Simulation summary

Formula	System	Theory	Remark	Isotropic ¹⁷⁷Hf hyperfine coupling a [MHz]	Axial ¹⁷⁷Hf hyperfine coupling b (A∥ = a + 2b) [MHz]
monoclinic HfO₂	Ti dopant on a Hf site (Ti_{Hf}), charge -2, spin 1, about C1 symmetry, nucleus: Hf with 7 O at 2.06 to 2.25 Å, 4.02 Å from the atom with the most spin	PBEsol on HSE06 geometries	hardly checked against measurements for such a metal; the isotropic part lacks core polarization	3.38	0.22